crystal & space group & method & plasma frequency [eV] & rms electron group velocity at E_F [×10⁵ m/s] & product of electrical resistivity ρ and carrier mean free path λ [×10⁻¹⁶ Ω m²] & ω_p,min [eV] & highest plasma frequency ω_p in any direction [eV] & ρ_0λ along the best axis [×10⁻¹⁶ Ω m²] \\
\hline
intermetallic Mn2CoIn & Imm2, #44 & DFT (r2SCAN) & 2.57 & 3.38 & 27.6 & 1.38 & 3.52 & 15.9 \\